DFT results

When monoclinic KRb3Te2Br8I4 in Pm is calculated with HSE06, the average distance from K to its 5 nearest neighbors is 3.541 Å and the average distance from Rb to its 5 nearest neighbors is 3.643 Å.